crystal & case & method & remark & result \\
\hline
wurtzite ZnO with Ca on 4.17% of the cation sites & stress-free, one quasi-random Zn46Ca2O48 cell, single domain & r²SCAN & the same calculation in r2SCAN+rVV10 missed its lab check & piezoelectric constant d33 13.7 pm/V; piezoelectric constant d31 -6.6 pm/V; piezoelectric constant d15 -13.1 pm/V; piezoelectric constant d33,f of a clamped film (along c) 6.49 pm/V \\
bare, unpassivated (101) surface of the anatase polymorph of TiO2 & Cl atom (in Cl3MoO; bonded to Mo, and to Ti of the surface) of reacted MoOCl4 (split into Cl3MoO (on O and Ti) and Cl (on Ti)), θ = 0.86 nm⁻² & r2SCAN on r2SCAN+rVV10 geometries & other products may be lower & Bader charge of Cl (ground state) -0.57 e; Bader charge of Cl (with the core hole, counting its charge) 0.05 e; adsorbate's gain of Bader electrons with the core hole (which overstates the charge transfer) 0.21 \\
Mo self-diffusion along the Σ3 (112)[1-10] symmetric tilt grain boundary in bcc Mo & - & PBEsol & the same calculation in r2SCAN missed its lab check & formation energy of the Mo vacancy 2.69 eV; formation energy of the Mo self-interstitial 5.25 eV \\
InGaZnO4 in a low-density amorphous state at 4.75 g/cm³ & Zn atom (bonded to 4 O at 1.89 to 2.06 Å), sample 5, generated by quenching, no defect introduced & HSE06 on r2SCAN geometries & such values missed their lab check; a learned potential made the glass & quadrupole coupling C_Q of ⁶⁷Zn 26.1 MHz \\